Calculated properties

With DFT (PBEsol), we obtain for Ba<sub>3</sub>Mg<sub>2</sub> (P4/mmm) a V/N of 43.3 Å^3/atom.